Calculated properties

formula  symmetry  case  functional  area fraction of {511} facets in the Wulff shape [%]
MgZr₃N₄  Pm3̄m, no. 221  face: (5 1 1)  r2SCAN  0.0